At the MACE-MPA-0 (machine-learned potential) level, rhombohedral Y2Ta2Rh3 [#166] shows a lowest q = 0 optical phonon frequency ν_opt (minus sign if imaginary) of 73.51 cm^-1.